First-principles data

crystal  symmetry  case  method  remark  result  expt.
rock-salt NaBr  Fm-3m, no. 225  -  HSE06+BSE  -  BSE refractive index at 589 nm 1.908  refractive index = 1.641 (at 589 nm, 298 K)
CaGe  Cmcm  +3% biaxial strain in the (001) plane  HSE06  without LO-TO splitting  highest Γ-point phonon frequency 219 cm^-1  -
Sn8S3SeTe4  R-3m, no. 166  -  PBEsol  -  bulk modulus K 53 GPa  -
AuCa2P  Fm-3m, no. 225  -  vdW-DF3-opt2  -  effective mass of electrons 0.14 m0  -
Ni3Ag  C2/m  -  r2SCAN  -  DOS within ~0.4 eV of EF 1.034 states/eV per atom; DOS spin polarization near EF -71.68 %; maximum zone-centre vibrational frequency of the computational cell 271.2 cm^-1; largest single-site spin moment (m_max) 0.851 μ_B  -
Y3Lu3Al2O2  Fmmm  -  r2SCAN  -  Lu–neighbour distance averaged over the 2 closest atoms 2.273 angstrom  -
SnZnAg2Te4  I-4, no. 82  -  r2SCAN  without LO-TO splitting  highest Γ-point phonon frequency 180 cm^-1  -
Li3LaBi2  P-3m1  -  PET-OMat-S (machine-learned potential)  -  E_form -0.72 eV/atom  -
Ti4GaSn  P-6m2  -3% biaxial strain in the (11-20) plane  r2SCAN  -  (11-20) out-of-plane strain 2.023 %  -
Cd2ZnS3  P-3m1, no. 164  -  r²SCAN+D3(BJ)-ATM  without LO-TO splitting  highest Γ-point phonon frequency 295 cm^-1  -
NiTa5  C2/m, no. 12  -  HSE06  -  lowest optical phonon frequency at Γ (imaginary shown as negative) 99.06 cm^-1  -
CaHfAu2  P4/mmm  -  PET-OMat-S (machine-learned potential)  -  V/N 22.1 Å³/atom  -
Be3Hg3S4Se2  P3m1  -  r2SCAN  -  V/N 20.6 Å³/atom  -
Pd3Zr  Pm-3m, no. 221  -  optPBE-vdW  -  lowest optical phonon frequency at Γ (imaginary shown as negative) 129.1 cm^-1  -
HgAgNaGeSSe3  P1, no. 1  -2% biaxial strain in the (010) plane  DSH+SOC  -  theoretical bandgap energy 1.56 eV  -
CoReB2  Amm2, no. 38  -  MACE-MPA-0 (machine-learned potential)  -  E_form -0.23 eV/atom  -
SnPdS4  C2/m, no. 12  -  r²SCAN+SOC  -  theoretical min. direct gap 1.202 eV  -
Ga3InPAs3  Amm2, no. 38  -  PBEsol  -  V/N 23.3 Å³/atom  -
Sr4AuGa  P4/mmm  -  r²SCAN+SOC  -  V/N 36.8 Å³/atom  -
AgCuMgCa3  I4/mmm, no. 139  -  LDA  -  V/N 24.3 Å³/atom  -
Hf5Cr  P4/mmm  -  r2SCAN  -  V/N 20.8 Å³/atom  -
rhombohedral Ir3Te8  -  -  mBEEF  -  theoretical bandgap energy 0.00 eV  -
TiHf3O8  C2/m, no. 12  -  r2SCAN  -  theoretical bandgap energy 2.97 eV  -
WTa4  R-3m, no. 166  -  r²SCAN+SOC  -  DOS within ~0.2 eV of EF 1.047 states/eV per atom  -
InSc5  P-62m, no. 189  -  HSE06  -  E_form -0.15 eV/atom  -
eta-Sn4Au  Ccce, no. 68  +1.6% biaxial strain in the (010) plane, other dimensions held  PBEsol  without LO-TO splitting  highest Γ-point phonon frequency 130 cm^-1  -
BiLaSr2O6  R-3, no. 148  -  SevenNet-l3i5 (machine-learned potential)  -  single-crystal elastic constant C44 42.83 GPa; VRH Poisson's ratio 0.291; longitudinal wave velocity of the polycrystalline aggregate 5.062 km s⁻¹; polycrystalline transverse sound velocity 2.746 km s⁻¹; Debye temperature derived from elastic moduli 357.2 K  -
Sc2AgGa3  P3m1  -  r²SCAN+SOC  -  DOS within ~0.2 eV of EF 0.248 states/eV per atom  -
TaHfF6  Fm-3m, no. 225  -  r2SCAN  doubtful: a missing or small moment may come from starting with too little spin, or none; without LO-TO splitting  highest Γ-point phonon frequency 518 cm^-1  -
CaMgGe2P4  I-4, no. 82  -  PBEsol  doubtful  static dielectric constant ε0 16.9  -
CoSi  Pnma, no. 62  -  SevenNet-0 (machine-learned potential)  -  V/N 11.8 Å³/atom  -
SnSrS3  R-3c, no. 167  -  revTPSS  -  E_form -1.07 eV/atom  -